Simulation summary

MgO (Fm-3m), Pt on Mg's site, charge +1, spin 1/2, about D4h symmetry, nucleus: Mg with 6 O at 2.07 to 2.18 Å, 4.24 Å from the atom with the most spin, mean of 4 alike / HSE06 (remark: the isotropic part lacks core polarization) / A_iso(²⁵Mg) -0.51 MHz / b(²⁵Mg) = (A∥ − a)/2 -0.09 MHz